Simulation summary

compound, method, work of separation [J/m²], shortest distance across [Å], interface dipole [eV]
P42/nmc HgI2(001) on F-43m CdTe(110), r²SCAN+rVV10, 0.218, 3.48, -0.158